- interstitial H in the near-interface region of the Al₂O₃/In-terminated InP(001) system, 0.7 Å into the amorphous Al2O3 from interface 2, the lower cation-terminated (001) face of InP against Al2O3, bonded to 1 O at charge +1, bonded to 1 In at charge -1: HSE (remark: one site in one model; a metastable level; the H stays a proton, with its electrons on the stack's own atoms; this method missed its lab check; includes rebonding) 1D configuration coordinate offset ΔQ, charge states 0/-1 19.5 amu^½ Å
- TiN(100) (clean surface), C atom (in C4H10N; bonded to 3 H and C; one of 2 alike) of the adsorbed product of the step SiH2(NEt2)2 → SiH2(NEt2)* + NEt2*, coverage 0.86 per nm²: r2SCAN on r2SCAN+rVV10 geometries (remark: the program warned about the relaxation's electronic state; the product may have lower forms) atoms-in-molecules (AIM) charge on C in the ground state 0.07 e, range (max − min) of C 1s shifts over like atoms in the initial-state approximation 0.09 eV
- reaction Ti(N(CH3)2)2Cl2* + Si* → Ti(N(CH3)2)2Cl* + SiCl* on Si/Ti-terminated Ti5Si3(0001): harmonic transition-state theory on rev-vdW-DF2 (remark: this method missed its lab check on barriers; the program warned about an electronic state; the barrier may be far too high, as the path may not begin at the reactant's lowest pose; only an estimate, as no saddle converged) log10 of the forward reaction rate per site in s⁻¹ at unit coverages and 200 °C 3.4, log10 of the forward reaction rate per site in s⁻¹ at unit coverages and 300 °C 5.1, log10 of the forward reaction rate per site in s⁻¹ at unit coverages and 400 °C 6.3, log10 kb (s⁻¹ per site, unit coverages) at 300 °C 4.5
- CH₃ adsorbed on Si-terminated CoSi₂(111) precovered with 1.3 iPr-amd per nm², 1.49 nm² cell, iPr-amd: N,N'-diisopropylacetamidinate: optB88-vdW//rev-vdW-DF2 (remark: the same calculation in rev-vdW-DF2 missed its lab check on clean surfaces) adsorbate binding energy (negative = attractive) -2.26 eV
- O-site F dopant in amorphous InGaZnO (In/Ga/Zn = 3/1/1), at an O site originally bonded to Zn at 2.00 Å, Zn at 2.06 Å, In at 2.12 Å, In at 2.21 Å: HSE (remark: a learned potential made the glass; not checked against measurements; one site in one model) Fermi level, counted upwards from the conduction band minimum, at which the ion takes two electrons and parts into a neutral O vacancy and a distant ion (charge +1) 0.90 eV
- ferroelectric orthorhombic hafnium dioxide, Al(Hf)–Hᵢ pair, charge 0, C1 symmetry: r²SCAN bond length r(H–O) in the defect centre 0.979 angstrom, H...O separation between the hydrogen of the defect and the closest acceptor it points towards 1.834 angstrom, net integrated spin magnetization 0 μB
- purple gold (AuAl₂) (Fm3̄m, no. 225), self-supporting film (orientation (100), thickness 0.5 nm), 3 atomic layers, both faces Al-terminated, 300 K, current along [011]: PBEsol + non-self-consistent spin-orbit coupling on rescaled r2SCAN geometries (remark: not checked against measurements) ballistic electrical conductance per unit width with a rigid -0.2 eV shift of the Fermi level 5.45 G₀/nm, ballistic electrical conductance per unit width with a rigid -0.1 eV shift of the Fermi level 5.68 G₀/nm, ballistic electrical conductance per unit width with a rigid +0.1 eV shift of the Fermi level 6.49 G₀/nm, ballistic electrical conductance per unit width with a rigid +0.2 eV shift of the Fermi level 6.63 G₀/nm
- a-InGaZnO (In:Ga:Zn = 1:3:2), O atom (bonded to 1 In and 3 Zn; to 1 In and 2 Zn without the defect; 3.41 Å from the defect) at an O vacancy (charge 0; the missing O was bonded to 1 In, 2 Ga and 1 Zn; nearest metals In at 1.6 Å, Ga at 2.0 Å, Zn at 2.1 Å, Ga at 2.2 Å and Zn at 3.6 Å): HSE06 on r2SCAN geometries (remark: such values missed their lab check; a learned potential made the glass) electric quadrupole coupling constant C_Q of the O-17 nucleus -2.64 MHz
- zincblende indium(III) phosphide, point defect In(P), charge +2, spin 1, about C3v symmetry, nucleus: P with 4 In at 2.54 to 2.59 Å, 3.99 Å from the atom with the most spin, mean of 3 alike: DD-PBE0 on HSE06 geometries (remark: the ground state is unsure) spin-up minus spin-down electron count in the atom's Voronoi cell 0.046 electrons
- reaction MoH2Cp2* → MoHCp2* + H* on Mo(110) precovered with 10.3 CO per nm², 1.75 nm² cell: r2SCAN+rVV10//rev-vdW-DF2 (remark: the same calculation in rev-vdW-DF2 missed its lab check on clean surfaces' barriers; any barrier to entering the layer is left out) energy of the activated complex relative to the reactant in the gas phase -1.90 eV
- surface step HfNI₃* + H* → HfNI₂* + HI* on the Hf/N-terminated (100) face of HfN: harmonic transition-state theory on optB88-vdW//rev-vdW-DF2 (remark: the same calculation in rev-vdW-DF2 missed its lab check on barriers; freeing the products takes more than this barrier; a much lower path may exist; the path's real top is probably higher; only an estimate, as no saddle converged; a reactant or product has no intact minimum) log10 of the forward reaction rate per site in s⁻¹ at unit coverages and 200 °C -14.4, log10 of the forward reaction rate per site in s⁻¹ at unit coverages and 300 °C -9.7, log10 of the forward reaction rate per site in s⁻¹ at unit coverages and 400 °C -6.4
- Al(111) clean surface, reaction CoCp2 → Co(C5H5)* + C5H5* (dissociative adsorption), 1.10 nm² cell: r2SCAN+rVV10 (remark: this method missed its lab check on barriers; a higher saddle may lie on the way; the saddle covers only a later part of the step; the saddle covers only part of the step) activation energy for the back reaction 1.52 eV